Computed values

compound	space group	system	theory	NQCC of ¹¹⁵In [MHz]	η	∫(ρ↑ − ρ↓) dV over the atom's Voronoi cell [electrons]	s-orbital spin population in the atom's PAW sphere [electrons]	Np↑ − Np↓ in the atom's PAW sphere [electrons]
bixbyite In2O3	Ia-3	Zn on In's site next to a vacancy of In, charge -1, spin 1/2, on the In site with 6 O at a mean 2.18 Å and the In site with 6 O at a mean 2.19 Å, about C1 symmetry, nucleus: In with 6 O at 2.14 to 2.35 Å, 3.21 Å from the atom with the most spin	HSE	179	0.45	-0.002	-0.001	-0.002